interstitial H near the interface of nitrided SiO2 on the polar faces of 4H-SiC, 1.2 Å into the amorphous SiO2 from interface 2, the C face, (000-1), of 4H-SiC against nitrided SiO2, bonded to 1 N at charge +1, bonded to 1 O at charge -1 by HISS (remark: one site in one model; a metastable level in HSE06; the H stays a proton, with its electrons on the stack's own atoms; the same calculation in HSE06 missed its lab check) → Fermi level above the 4H-SiC VBM at which charge states 0 and -1 have equal formation energy 2.28 eV